Computed values

According to DFT (r2SCAN), Ag6Sn5 (C2/c) has a nearest neighbours (Ag–Ag) of 2.80 Å and a nearest neighbours (Ag–Sn) of 2.86 Å.

At the DFT (r2SCAN) level, Ti(AsO4)F (C2/c) shows a nearest neighbours (As–O) of 1.67 Å, a nearest neighbours (Ti–O) of 1.90 Å and a nearest neighbours (Ti–F) of 1.96 Å.

According to DFT (r2SCAN), Mn2Fe3Ga3 (Pmmm) has a nearest neighbours (Fe–Ga) of 2.58 Å, a nearest neighbours (Fe–Fe) of 2.59 Å and a nearest neighbours (Mn–Ga) of 2.59 Å.

According to DFT (r2SCAN), AuSn5P4 (I4/mmm) has a nearest neighbours (Sn–P) of 2.73 Å and a nearest neighbours (Au–Sn) of 2.79 Å.

According to DFT (r2SCAN), FeCo5Ga6 (Immm) has a nearest neighbours (Co–Ga) of 2.46 Å and a nearest neighbours (Fe–Ga) of 2.48 Å.

According to DFT (r2SCAN), Y5Os4Ge10 (P4/mbm) has a nearest neighbours (Os–Ge) of 2.44 Å and a nearest neighbours (Y–Ge) of 2.90 Å.

According to r2SCAN+rVV10, Cs2K3CuAs2 (P63/mmc) has a nearest neighbours (Cu–As) of 2.30 Å, a nearest neighbours (K–Cu) of 3.33 Å, a nearest neighbours (K–As) of 3.35 Å and a nearest neighbours (Cs–As) of 3.73 Å.

According to DFT (r2SCAN), Ca8H2As4O (I4/mmm) has a nearest neighbours (Ca–H) of 2.21 Å, a nearest neighbours (Ca–O) of 2.24 Å, a nearest neighbours (Ca–As) of 2.93 Å and a nearest neighbours (H–As) of 2.98 Å.

According to DFT (r2SCAN), Rh3B (Cmcm) has a nearest neighbours (Rh–B) of 2.13 Å.

At the DFT (r2SCAN) level, Pd12Zn3In (P4/mmm) shows a nearest neighbours (Pd–Pd) of 2.73 Å, a nearest neighbours (Pd–Zn) of 2.73 Å and a nearest neighbours (Pd–In) of 2.77 Å.

According to DFT (r2SCAN), Zr3RhGa3Ge2 (P-62m) has a nearest neighbours (Rh–Ga) of 2.55 Å, a nearest neighbours (Ga–Ge) of 2.61 Å and a nearest neighbours (Zr–Rh) of 2.82 Å.

According to r2SCAN+rVV10, La2SnBi (Cmcm) has a nearest neighbours (Sn–Sn) of 3.14 Å and a nearest neighbours (La–Bi) of 3.19 Å.

At the DFT (r2SCAN) level, Fe3RhO (Pm-3m) shows a nearest neighbours (Fe–O) of 1.94 Å and a nearest neighbours (Fe–Rh) of 2.74 Å.

According to r2SCAN+rVV10, C10H19NO6 (P1) has a nearest neighbours (H–O) of 0.98 Å, a nearest neighbours (C–H) of 1.09 Å, a nearest neighbours (C–O) of 1.40 Å and a nearest neighbours (C–N) of 1.46 Å.

At the r2SCAN+rVV10 level, AgBr5 (P21/m) shows a nearest neighbours (Br–Br) of 2.32 Å and a nearest neighbours (Ag–Br) of 2.55 Å.

According to r2SCAN+rVV10, C7H8BNO2 (P212121) has a nearest neighbours (C–H) of 1.08 Å, a nearest neighbours (C–N) of 1.34 Å, a nearest neighbours (C–C) of 1.38 Å, a nearest neighbours (C–O) of 1.43 Å and a nearest neighbours (B–O) of 1.45 Å.

According to DFT (r2SCAN), CaNi2AsP (I4mm) has a nearest neighbours (Ni–P) of 2.25 Å, a nearest neighbours (Ni–As) of 2.36 Å and a nearest neighbours (Ca–As) of 3.05 Å.

According to DFT (r2SCAN), LiSr3Be3(BO3)3F4 (R3m) has a nearest neighbours (B–O) of 1.37 Å, a nearest neighbours (Be–O) of 1.59 Å, a nearest neighbours (Be–F) of 1.66 Å, a nearest neighbours (Li–F) of 1.82 Å and a nearest neighbours (Sr–F) of 2.43 Å.

At the DFT (r2SCAN) level, Y2AuIn (Fm-3m) shows a nearest neighbours (Y–Au) of 3.19 Å and a nearest neighbours (Y–In) of 3.19 Å.

At the DFT (r2SCAN) level, SrCaCu2H6 (C2/c) shows a nearest neighbours (Cu–H) of 1.59 Å, a nearest neighbours (Ca–H) of 2.18 Å and a nearest neighbours (Sr–H) of 2.49 Å.

At the DFT (r2SCAN) level, Zr2Ru5GeB2 (P4/mbm) shows a nearest neighbours (Ru–B) of 2.21 Å, a nearest neighbours (Ru–Ge) of 2.60 Å and a nearest neighbours (Zr–B) of 2.66 Å.

At the r2SCAN+U+rVV10 level, Rb3AgMn2Br9 (P-3m1) shows a nearest neighbours (Mn–Br) of 2.59 Å, a nearest neighbours (Ag–Br) of 2.72 Å and a nearest neighbours (Rb–Br) of 3.74 Å.

At the DFT (r2SCAN) level, FeNi2Pt6 (Fmmm) shows a nearest neighbours (Fe–Pt) of 2.61 Å and a nearest neighbours (Ni–Pt) of 2.61 Å.

According to DFT (r2SCAN), Sc5AuGa2 (I4/mcm) has a nearest neighbours (Ga–Ga) of 2.50 Å, a nearest neighbours (Sc–Ga) of 2.78 Å and a nearest neighbours (Sc–Au) of 2.96 Å.